Computed values

| Formula | Case | Theory | Remark | Result |
|---|---|---|---|---|
| Si on Ga's site with added H near the interface of Al2O3 on GaN(0001) | 3.5 Å into the GaN from interface 1, the Ga face, (0001), of GaN against Al2O3 | DFT-r2SCAN | one site in one model; the passivant doesn't stay bonded at the defect; not checked against measurements | binding energy of H relative to a free H atom (positive if bound), charge state +1 before and after binding -0.45 eV |
| P on Si's site with added H near the interface of HfO2/SiO2 on Si(001) | depth 3.1 Å in the Si, upper (001) face against SiO₂, interface 1 | DFT-r2SCAN | one site in one model; the passivant doesn't stay bonded at the defect; not checked against measurements | hydrogen binding energy referenced to the free atom for a Fermi level at the silicon valence band edge (positive when bound) 1.13 eV; binding energy Eb with respect to a free H atom (EF at Si mid-gap, Eb > 0 if bound) 1.51 eV; Eb vs. free H atom (EF = EC of Si, positive if bound) 1.88 eV |
| near-interface W_Zn plus H in an a-HfO₂/a-InGaZn₄O₇ stack | 0.3 Å into the a-HfO₂ from interface 1 | HISS | one site in one model; includes a wider rearrangement of the stack; the passivant doesn't stay bonded at the defect; not checked against measurements | binding energy of H relative to a free H atom (positive if bound), charge state +4 before and after binding 2.26 eV; H binding energy with EF at the valence band edge of a-InGaZn₄O₇ (free-atom reference, positive = bound) 5.39 eV; energy released on binding a free H atom, with the Fermi level at mid-gap of amorphous InGaZn₄O₇ 3.70 eV; binding energy of H relative to a free H atom (positive if bound), Fermi level at the CBM of amorphous InGaZn₄O₇ 2.21 eV |
| near-interface V_O–H complex for SiO₂ on Si₀.₇₅Ge₀.₂₅(001) pseudomorphically strained to Si | 0.4 Å into the a-SiO₂ from interface 1 | DFT-r2SCAN | one site in one model; its depth differs with its charge; not checked against measurements | binding energy of H relative to a free H atom (positive if bound), charge state 0 before and after binding 1.60 eV; binding energy relative to an isolated H atom with the Fermi level at midgap of Si₀.₇₅Ge₀.₂₅ (positive = bound) 1.60 eV; H binding energy Eb (free-atom reference, positive if bound, EF at the Si₀.₇₅Ge₀.₂₅ CBM) 1.60 eV |
| V_O + H near the interface of a-HfO₂ on a-SiO₂ | 1.5 Å into the a-SiO₂ from interface 1 | HISS | one site in one model; the defect moves or rebonds away from this site; includes a wider rearrangement of the stack; not checked against measurements | binding energy of H relative to a free H atom (positive if bound), Fermi level at the CBM of amorphous HfO₂ 4.53 eV |
| near-interface N_O plus H in an a-Al₂O₃/a-InGa₃Zn₂O₈ stack | 2.5 Å into the a-InGa₃Zn₂O₈ from interface 1 | DFT-HSE06 | one site in one model; includes a wider rearrangement of the stack; not checked against measurements | binding energy of H relative to a free H atom (positive if bound), charge state 0 before and after binding 4.63 eV; binding energy of H relative to a free H atom (positive if bound), Fermi level at the CBM of amorphous InGa₃Zn₂O₈ 3.42 eV |